First-principles data

BaSrNi2Sn2 (space group Cm), +1.5% biaxial strain in the (001) plane
functional: r2SCAN meta-GGA
remark: doubtful
shortest center-to-vertex distance in the Ba coordination polyhedron: 2.980 Å
maximum distance from Ba to its first-shell neighbors: 2.980 Å

Ba₂BiSbO₆ (space group R3̄)
functional: HSE06 hybrid DFT
remark: doubtful: two programs disagree under PBEsol
shortest center-to-vertex distance in the Ba coordination polyhedron: 2.751 Å
maximum distance from Ba to its first-shell neighbors: 2.751 Å

monoclinic BaBiO3 (space group C2/m)
functional: r2SCAN meta-GGA
shortest center-to-vertex distance in the Ba coordination polyhedron: 2.694 Å
maximum distance from Ba to its first-shell neighbors: 2.835 Å

BaSrZrTaO₆ (space group P4/nmm), +1.5% shear strain between [001] and [110]
functional: r2SCAN meta-GGA
remark: doubtful: the cell may not be fully relaxed
shortest center-to-vertex distance in the Ba coordination polyhedron: 2.906 Å

Ba2Au2Zn (space group C2/m)
functional: r2SCAN meta-GGA
shortest center-to-vertex distance in the Ba coordination polyhedron: 3.377 Å
maximum distance from Ba to its first-shell neighbors: 3.546 Å